DFT results

We ran DD-r²SCANH with spin-orbit coupling on YCuS2 in P21/c and found that its computed energy band gap is 2.30 eV.